{"compound": "(0001) ilmenite-type ZnSnO3 surface", "system": "4.7 Å film", "method": "r2SCAN", "E_surf [J/m^2]": 0.55}
{"compound": "beta-WB", "space_group": "Cmcm", "system": "Ti substituting for W, 1 in 14", "method": "PBEsol", "density of states N(E) averaged over approximately EF ± 0.4 eV [states/eV per atom]": 0.368}
{"compound": "Sc2NiIn2Sn4", "space_group": "Cmmm", "system": "(100) surface, 8.5 Å film", "method": "SG4", "density of states N(E) averaged over approximately EF ± 0.2 eV [states/eV per atom]": 0.677}
{"compound": "MgPb2HgSe4", "space_group": "I-42m", "method": "B1WC", "calculated energy band gap [eV]": 1.23}
{"compound": "VTa2NbC4", "space_group": "R-3m", "system": "chromium-for-niobium substitution, 1 in 4", "method": "r2SCAN+rVV10", "remark": "doubtful", "density of states N(E) averaged over approximately EF ± 0.4 eV [states/eV per atom]": 0.351, "spin polarisation near the Fermi level [%]": -2.65, "total spin magnetic moment of the cell [μB]": 2.492, "largest local magnetic moment (spin contribution) [μB]": 2.221}
{"compound": "Sc2PbHfO6", "space_group": "R3", "system": "neutral oxygen vacancy defect (site 2 of 2), 40-atom cell, from the pure elements", "method": "PBEsol", "formation energy [eV]": 6.00}
{"compound": "Re2Al", "space_group": "I4/mmm", "method": "HSE06", "calculated energy band gap [eV]": 0.00}
{"compound": "YOs2Si2", "space_group": "I4/mmm", "method": "HSE06", "remark": "doubtful: it includes the strain energy of another functional's geometry", "enthalpy of formation [eV/atom]": -0.83}
{"compound": "Ca2Zn3Ga4Si", "space_group": "P-4m2", "system": "neutral gallium antisite on the zinc site (4-fold site), 30-atom cell", "method": "r2SCAN", "density of states N(E) averaged over approximately EF ± 0.4 eV [states/eV per atom]": 0.224}
{"compound": "(100) AgNi2GaF8 surface", "space_group": "Cmmm", "system": "10.0 Å film", "method": "HSE06", "magnetization M [μB per atom]": 0.33}
{"compound": "Ir2Ni5Ga", "space_group": "Fmmm", "method": "SevenNet-l3i5 (machine-learned potential)", "K0 [GPa]": 226}
{"compound": "K3BiAs6Se12", "space_group": "P-3", "system": "neutral hydrogen interstitial defect, 44-atom cell", "method": "r2SCAN", "largest displacement magnitude among host-lattice atoms [angstrom]": 0.419}
{"compound": "Pt5Ag6", "system": "(100)-oriented film, about 9 Å thick ({211} on the underlying cubic axes), with Au for the outermost Pt", "method": "HSE06", "density of states N(E) averaged over approximately EF ± 0.2 eV [states/eV per atom]": 0.290}
{"compound": "Zr2AgS4", "space_group": "I41/amd", "system": "Ta substituting for Zr, 1 in 8", "method": "mBEEF", "density of states N(E) averaged over approximately EF ± 0.4 eV [states/eV per atom]": 0.342}
{"compound": "BaPd2PSb", "space_group": "Fmmm", "system": "sulfur-for-phosphorus substitution, 1 in 6", "method": "PBEsol", "density of states N(E) averaged over approximately EF ± 0.4 eV [states/eV per atom]": 0.423}
{"compound": "(10-11) alpha-quartz GeO2 surface", "space_group": "P3_121", "system": "3.4 Å film", "method": "HISS", "remark": "doubtful: it includes the strain energy of another functional's geometry", "E_surf [J/m^2]": 1.48}